Simulation summary

When the loss of F⁻ from CHF₂OCH₃ on gas-phase electron attachment to leave neutral CH₃OCHF (parent molecule: difluoromethyl methyl ether) is calculated with ωB97M-V//ωB97X-D3(BJ) (remark: not checked against measurements), the thermodynamic threshold (T = 0 K) is 2.00 eV.

We ran DFT (r2SCAN) on a Zn atom (bonded to 4 O; 3.65 Å from the defect) at interstitial H (charge -1; as H on metal; nearest metals In at 1.8 Å, In at 2.0 Å, Zn at 3.0 Å, Zn at 3.0 Å and Zn at 3.2 Å) in amorphous oxide with a metal composition of In:Ga:Zn = 1:1:4 (remark: not checked against measurements; a learned potential made the glass; usually not the lowest form at this charge; includes a lasting rearrangement of the glass; without the cell's charged background, about 0.2 eV higher per unit of positive charge; with the core hole its sign may differ) and found that its initial-state Zn 1s core-level shift (CLS) from the mean Zn binding energy in the defect-free film is 0.56 eV and its Zn 1s binding energy shift in the initial-state approximation, relative to the same atom without the defect is 0.01 eV.

We ran ωB97M-V//ωB97X-D3(BJ) on the gas-phase reaction e + SnCl₃(NC₄H₈) → SnCl₃ + NC₄H₈⁺ + 2e with rearrangement of the cation (ligand: pyrrolidino) (remark: not checked against measurements) and found that its thermodynamic threshold (T = 0 K) is 7.65 eV.

We ran RPBE//rev-vdW-DF2 on Ru(chd)(CO)3 adsorbed on Ru(0001) precovered with 7.5 NH per nm² (1.59 nm² cell, chd: 1,3-cyclohexadiene) (remark: the same calculation in rev-vdW-DF2 missed its lab check on clean surfaces) and found that its chemisorption or physisorption energy (negative if bound) is 0.10 eV and its weakening of adsorption relative to the clean surface (positive if weaker) is 1.30 eV.

When the reaction Si-C + NH3 → Si-NH2 + H-C of one molecule with one Si-C bond in amorphous silicon oxycarbide with 9% C and no H (modelled as Si42C10O64) (at one 1.89 Å bond picked as typical, with the attacked Si bonded to 2 O and 2 C, and the leaving C to 4 Si at angles of 84°, 103° and 112° to the bond, at the transition state) is calculated with r2SCAN+rVV10 (remark: the glass is a bond-switching model), the imaginary-mode wavenumber with the rest of the host held rigid is 895 cm⁻¹, the Si(attacked)–C(leaving) distance is 2.92 Å, the distance between the attacked Si and the N of the molecule is 1.74 Å, the N(molecule)–H(transferred) distance is 1.28 Å and the C(leaving)–H(transferred) distance is 1.31 Å.

When the reaction N-H* + MoO2Cl2 → N-MoO2Cl* + HCl at a full inhibitor layer of CF3COOH (bound by CF3COOH + NH2* → C2O2F3* + NH3; 3.4 per nm²) on a-Si₃N₄ with an areal density of 4.3 per nm² for NH₂ and 4.3 per nm² for NH (1.16 nm² cell) is calculated with optB88-vdW//r2SCAN+rVV10 (remark: not checked against measurements; its edge-sharing tetrahedra may be unusually reactive; one patch of a glass that a learned potential made; the slab has a lower form), the transition-state energy relative to the separated reactants is 0.51 eV, the activation barrier from the adsorbed state is 1.33 eV, the final-state energy with products adsorbed, relative to reactants at infinite separation is 0.21 eV and the reaction energy from the separated reactants to the separated products is 0.10 eV.

We ran B2GP-PLYP-D3(BJ)//ωB97X-D3(BJ) on gaseous TiCpF2⁻ (triplet, anion of: (cyclopentadienyl)difluorotitanium) (remark: the singlet is spin-contaminated, so the true gap may differ much; a ground state's spin is unsure) and found that its E(singlet) − E(triplet) is 0.14 eV.

When the reaction O-H* + ZrCp(NMe2)3 → O-Zr(C5H5)(NMe2)2* + HNMe2 (first ligand exchange) on amorphous HfO₂ with 6.7 OH/nm² (1.19 nm² cell) is calculated with RPBE//r2SCAN+rVV10 (remark: r2SCAN+rVV10 missed its lab check on barriers; a barrierless path may exist; one patch of a glass that a learned potential made; other bonds change too), the energy barrier of the reverse surface reaction, from adsorbed products is 0.78 eV and the overall barrier height, largest energy difference between any state and a later, higher one, counting desorption is 0.93 eV.

When the transformation of Sn(OH)₃(OSi(OH)₃) into Sn(OH)₃(OP(O)(OH)₂) by aqueous H₃PO₄ with release of Si(OH)₄ (undissociated molecules at 1 mol/L in pure water, no explicit solvent) is calculated with ωB97M-V/SMD//B3LYP-D4 (remark: checked against only a few measurements), the Δ_rG(25 °C) is -9.9 kJ mol⁻¹ and the electronic energy difference ΔE_el (products minus reactants) is -7.8 kJ mol⁻¹.

We ran transition-state theory with Eckart tunneling on ωB97M-V//ωB97X-D3(BJ) on the gas-phase abstraction Ir(MeCp)(chd) + H → Ir(cyclo[CH2CHCHCHCHCH])(MeCp) + H2 (chd: 1,3-cyclohexadiene) (remark: not checked against measurements) and found that its log10 of the per-collision reaction probability at 100 °C in the high-pressure limit is -4.7, its log10 of the per-collision reaction probability at 200 °C in the high-pressure limit is -4.3, its log10 of the per-collision reaction probability at 300 °C in the high-pressure limit is -3.9 and its log10 of the per-collision reaction probability at 400 °C in the high-pressure limit is -3.7.

We ran HSE06-D3(BJ)//r2SCAN+rVV10 on the reaction O-H* + InMe3 → O-InMe2* + CH4 (first ligand exchange) on hydroxylated anatase TiO₂(001) with 4.7×10¹⁴ cm⁻² terminal OH groups (1.28 nm² cell) (remark: r2SCAN+rVV10 missed its lab check on barriers) and found that its activation energy from the adsorbed state is 0.48 eV and its transition-state energy relative to the separated reactants is -0.58 eV.

We ran r2SCAN-D4/SMD//B3LYP-D4 with no outer waters on the aqueous half-reaction [VO(OH)3] + H2O + H⁺ + e⁻ ⇌ [VO(OH)2(H2O)2] (remark: the same calculation in ωB97M-V/SMD missed its lab check; the method's mean absolute error on like measurements is 0.26 V) and found that its standard reduction potential E° versus the standard hydrogen electrode is -0.16 V.

When SiF₃(ads) → SiF₂(ads) + F(ads) on C54-TiSi₂(131) (Si/Ti termination, a < b < c) is calculated with rev-vdW-DF2 (remark: this method missed its lab check), the forward barrier E_a,fwd, referenced to the adsorbed reactant is 0.12 eV.

When a short-circuited metal-ferroelectric-metal stack of orthorhombic Pca2_1 HfO₂(001) with NiO₂-terminated LaNiO₃(001) on both sides (8 cation planes thick, cubic perovskite LaNiO3 strained to fit the film, abrupt single-domain model, polarization counted from cubic fluorite) is calculated with RPBE on r2SCAN+rVV10 geometries (remark: the same calculation in HSE06 missed its lab check; the electrode is strained by up to 6.6%; an electrode reconstructed; a band edge is near the Fermi level in r2SCAN+rVV10, so carriers may spill into the film), the n-type SBH (polarization away from the interface) is 4.47 eV, the Schottky barrier for electrons Φ_Bn (P toward the contact) is 4.23 eV, the hole injection barrier at the electrode from which the polarization points away is 0.07 eV and the p-type SBH (polarization into the interface) is 0.32 eV.

We ran transition-state theory on rev-vdW-DF2//r2SCAN+rVV10 on the reaction Ru(EtCp)2 → Ru(EtCp)* + EtCp* (Ru(EtCp)2 = bis(ethylcyclopentadienyl)ruthenium) at a full inhibitor layer of aniline (bound by aniline → C6H6N* + ½ H2; 5.4 per nm²) on clean copper (111) surface (1.48 nm² cell, gas at 10 Pa) (remark: not checked against measurements; a surface atom is drawn up, over an unknown barrier; from a constrained structure, not a true saddle; with estimated vibrations) and found that its base-10 logarithm of the unimolecular rate constant from the adsorbed state in s⁻¹ at 250 °C is -19.7.

We ran r2SCAN with HSE06 band edges on Cl on O's site in bixbyite In2O3 (Ia-3) (remark: a further charge may be stable; this method missed its lab check) and found that its highest thermodynamically stable charge state is 1 e and its lowest stable net charge is 0.00 e.

We ran DFT (r2SCAN) on an O atom (bonded to 4 In; 3.30 Å from the defect) at an O vacancy (charge 0; the missing O was bonded to 1 In and 3 Zn; nearest metals In at 1.5 Å, Zn at 1.7 Å, Zn at 2.4 Å, Zn at 2.4 Å and In at 3.4 Å) in a-In-Zn-O (cation ratio In:Zn = 1:1) (remark: such values missed their lab check; a learned potential made the glass) and found that its ¹⁷O quadrupolar coupling constant C_Q is -2.00 MHz and its η_Q is 0.29.

We ran r2SCAN+rVV10 on the reaction SiH2Cl* → SiHCl* + H* (decomposition of an adsorbed fragment; the group's H moves to a surface Si atom that is three or more bonds from its site, and its Si atom bonds to a surface Si atom that is two bonds from its site) at the two atoms of one dimer (Ge-SiH2Cl and Ge-Cl) on otherwise uncovered silicon (001) surface with 2×1 periodicity (2.36 nm² cell) (remark: other bonds change too) and found that its d_H-Si (new bond, final state) is 1.49 Å and its d(Si-Si) of the new bond, product is 2.42 Å.

When COH* dissociation to CO* + H* on Ni-terminated δ-Ni₂Si(100) (cell axes ordered b < a < c) is calculated with rev-vdW-DF2 (remark: this method missed its lab check), the forward barrier E_a,fwd, referenced to the adsorbed reactant is 0.49 eV.

We ran RPBE on diffusion of the Mo vacancy along the coincidence interface of tetragonal MoSi2(110) with bcc Ta(110) (matched at 3:7 surface cells, rotated by 24.7°, Ta strained by 1.4% and -3.1%) (remark: the same calculation in r2SCAN missed its lab check; an idealized interface) and found that its point-defect segregation energy from bulk MoSi₂ (negative if exothermic) is -1.00 eV.

We ran DFT (r2SCAN) on Se on Si's site in diamond cubic Si (Fd-3m) (net spin 1 μB at charge +1 and 0 μB at charge 0) (remark: such barriers missed their lab check, and real ones can be far lower) and found that its E_b (Marcus), electron capture, q = +1 is 0.52 eV.

We ran B2GP-PLYP-D3(BJ)//ωB97X-D3(BJ) on the gas-phase dissociative ionization e⁻ + VCp → V + Cp⁺ + 2 e⁻ (remark: not checked against measurements; a ground state's spin is unsure) and found that its thermodynamic threshold (T = 0 K) is 11.68 eV.

We ran r2SCAN+rVV10 on 1,3-butadiene adsorbed on α-cristobalite SiO2(101) with 4.9 single silanols per nm² (coverage 0.61 per nm², intact) and found that its shortest nonbonded C···H distance between adsorbate C and surface H is 2.23 Å.

We ran rev-vdW-DF2 on the decomposition of adsorbed Al(acac)I to adsorbed Al(acac) and an adsorbed iodine atom on the Al/Sc-terminated (111) surface of Al₃Sc (acac: acetylacetonate) (remark: this method missed its lab check) and found that its forward barrier E_a,fwd, referenced to the adsorbed reactant is 0.32 eV.

When an α-In₂Se₃ bilayer with outward-facing fourfold-coordinated sides along the AbBcA BaCcB → AbBcA CbAaC sliding path (at -4% biaxial strain, sites lettered from the bottom, anions in capitals) is calculated with DFT (LDA) (remark: not checked against measurements), the 2D elastic tensor component C11 of one layer is 90.8 N/m and the 2D elastic tensor component C12 of one layer is 42.9 N/m.

When gaseous GeMe3(vinyl) is calculated with PBE0-D3(BJ), the dipole moment μ is 0.21 D, the HOMO level is -7.51 eV, the computed ε_LUMO − ε_HOMO is 7.28 eV, the ZPE correction to the electronic energy is 399.2 kJ mol⁻¹, the molar entropy under standard conditions of pressure, 298 K is 412 J/(mol K) and the wavenumber of the strongest IR-active mode in the harmonic approximation is 841 cm⁻¹.

When a rhenium substitutional on aluminum in AlN (in its lowest form at each charge) is calculated with DD-r2SCAN (remark: not checked against measurements), the defect relaxation volume for q = 0 is 4.3 Å^3, the dE_f/dε for biaxial strain in the (001) plane, tension positive, q = 0 is -178 meV/% and the dE_f/dε (uniaxial stress ∥ [100], tensile ε > 0, q = 0) is -63 meV/%.

When gaseous Ir(OMe)2⁻ (triplet, anion of: dimethoxoiridium) is calculated with r2SCAN-D4//ωB97X-D3(BJ) (remark: the singlet is spin-contaminated, so the true gap is probably about twice this), the E(singlet) − E(triplet) is 0.17 eV.

When 1/3[21̄1̄0](0001) slip in Cd (P6₃/mmc, hexagonal) is calculated with RPBE on r2SCAN geometries (remark: not checked against measurements; the true top may lie between two points), the γ_us (normal and lateral relaxation) is 24.6 mJ/m².

We ran detailed balance with unit sticking on rev-vdW-DF2 on an AlBrCl₂ adsorbate on γ-phase TiAl(110) with Al termination (remark: this method missed its lab check on binding energies) and found that its lg(k_des/s⁻¹) at T = 200 °C is -3.9, its lg(k_des/s⁻¹) at T = 300 °C is -0.3 and its lg(k_des/s⁻¹) at T = 400 °C is 2.2.

When a silver substitutional on lead in orthorhombic perovskite PbZrO₃ (Pbam, orthorhombic) (on the 4h site with 8 O neighbours at a mean 2.73 Å) is calculated with r2SCAN with HSE06 band edges (remark: a charge may not be stable; this method missed its lab check), the lowest stable net charge is -3 e.

When a pair of neutral K and Xe atoms in vacuum (lowest electronic state found) is calculated with scalar-relativistic r2SCAN, the ΔE from the lowest to the next-lowest electronic configuration found at R = 1.4 Å is 0.17 eV and the ΔE from the lowest to the next-lowest electronic configuration found at R = 1.5 Å is 0.69 eV.